{"compound": "Co2 Ir3 Ru2", "space_group": "C2/m, monoclinic", "system": "(100) surface, 13.0 Å thick film", "method": "vdW-DF2", "magnetization M [Bohr magnetons per atom]": 0.44}
{"compound": "Sr2MgRhO6", "space_group": "I4/m", "system": "(100) surface, 8.3 Å film", "method": "DFT (r2SCAN)", "remark": "not the ground state", "magnetization M [Bohr magnetons per atom]": 0.30}